First-principles data

InAlO3 (R-3c) by PBE => hole conductivity effective mass (directional harmonic mean) 1.785 m_0
NaAgCo2O4 (P-1) by revPBE (remark: doubtful) => hole conductivity effective mass (directional harmonic mean) 4.535 m_0
Sn3Ge3Se2STe3 (Cm) by PBE (remark: doubtful: the gap is so narrow that the bands may be inverted) => hole conductivity effective mass (directional harmonic mean) 0.152 m_0
NaAgGeS3 (P2_1) by PBEsol => hole conductivity effective mass (directional harmonic mean) 1.200 m_0
ScIn3O6 (R3) by PBEsol (remark: doubtful) => hole conductivity effective mass (directional harmonic mean) 1.936 m_0
MgZn4O5 (Cm) by PBE+D3(BJ) => hole conductivity effective mass (directional harmonic mean) 0.561 m_0
La3ScCo4Te4 (P-43m) by PBEsol => hole conductivity effective mass (directional harmonic mean) 1.649 m_0
Sr2TiHfO6 (I4/m) by RPBE (remark: doubtful) => hole conductivity effective mass (directional harmonic mean) 2.048 m_0
InGa5N6 (Pm) by PBE => hole conductivity effective mass (directional harmonic mean) 0.294 m_0
InScGaN3 (Cm) by LDA => hole conductivity effective mass (directional harmonic mean) 1.053 m_0
HfSnS4 (Imma) by PW91 => hole conductivity effective mass (directional harmonic mean) 0.704 m_0
BiSbSe2Te (R3m) by PBE+D3(BJ) => hole conductivity effective mass (directional harmonic mean) 0.128 m_0, VRH shear modulus G 24.61 GPa, E_VRH 61.17 GPa, elastic stiffness coefficient c11 83.57 GPa, elastic stiffness coefficient c12 24.10 GPa